DFT results

SiO2 on relaxed Si0.25Ge0.75(001), model's 2 Ge atoms bonded to two Si, one Ge and one H in the Si0.25Ge0.75 in a stack
functional: PBEsol on HSE06 geometries
remark: atoms' shifts narrowly missed their lab check; one small model of the interface; the alloy is an ordered stand-in
mean initial-state Ge 2p binding-energy shift (relative to the mean line inside the Si0.25Ge0.75): -0.19 eV
lowest initial-state Ge 2p binding-energy shift (relative to the mean line inside the Si0.25Ge0.75): -0.31 eV
highest initial-state Ge 2p binding-energy shift (relative to the mean line inside the Si0.25Ge0.75): -0.07 eV

amorphous InGaZnO₄, Ga atom (bonded to 4 O; 3.61 Å from the defect) at an O vacancy (charge 0; the missing O was bonded to 2 In, 1 Ga and 1 Zn; nearest metals In at 1.9 Å, Zn at 2.0 Å, Ga at 2.0 Å, In at 2.1 Å and Zn at 3.3 Å)
functional: HSE06 on r2SCAN geometries
remark: such values missed their lab check; a learned potential made the glass
quadrupole coupling C_Q of ⁷¹Ga: 15.1 MHz

niobium (space group Im3̄m, cubic), free-standing wire, 1.09 nm across and running along [110],, 24 atoms per unit cell, T = 300 K, transport along the wire axis
functional: DFT-r2SCAN
remark: not checked against measurements; magnetic here, unlike the bulk, perhaps spuriously; functionals differ widely on its moments; the k-mesh may miscount a channel
ballistic conductance: 7.63 G₀
ballistic conductance per cross-sectional area: 0.632 ×10¹⁵ S/m²
ratio to the bulk's ballistic conductance per area: 0.342
ratio to the bulk's conductivity (at the same constant relaxation time): 0.163
share of the ballistic conductance in the better-conducting spin channel: 50 %

O vacancy near the SiO₂/4H-SiC(112̄0) interface, 2.2 Å deep in the a-SiO₂ layer measured from interface 2, bonded to 2 Si
functional: DFT-r2SCAN
remark: one site in one model; shallow levels aren't counted
stable charge across the gap of 4H-SiC: 0.00 e

C₂H₅ on γ-phase TiAl(110) with Al termination, A = 1.37 nm²
functional: rev-vdW-DF2
remark: not checked against measurements; the surface itself rearranges
mean formation energy per adsorbate (6.6 per nm², against CH4(g) and H2(g)): 1.27 eV

hydroxylated monoclinic HfO2(-111), with 2.3 terminal OH and 2.3 bridging OH per nm², reaction O-H* + Ta(NMe2)5 → O-Ta(NMe2)4* + HNMe2 (first ligand exchange), 1.31 nm² cell
functional: r2SCAN+rVV10
Bader charge of the reacting Ta atom at the transition state: 2.75 e
Bader charge of the reacting N atom at the transition state: -1.20 e

Ta (space group Im-3m), free-standing 0.98 nm diameter [111] nanowire, 12 atoms per repeat, 300 K, current along the wire
functional: PBEsol + non-self-consistent spin-orbit coupling on rescaled r2SCAN geometries
remark: not checked against measurements; functionals differ widely on its moments
ballistic conductance (Fermi level shifted by -0.2 eV): 7.70 G₀
ballistic conductance (Fermi level shifted by -0.1 eV): 9.73 G₀
ballistic conductance (Fermi level shifted by +0.1 eV): 10.1 G₀
ballistic conductance (Fermi level shifted by +0.2 eV): 8.50 G₀

Mn substituting for Cu at the (211) twin boundary in θ-CuAl2, 1.36 solutes per nm² of boundary
functional: r2SCAN + Landauer transport
remark: this method missed its lab check on pure metals' clean boundaries; may include another fault beside the boundary; what a magnetic solute adds depends strongly on the functional; the functionals differ on the solute's moment; may not be converged
specific resistance of one spin channel alone (spin up): 1.94 fΩ m²
specific resistance of one spin channel alone (spin down): 2.04 fΩ m²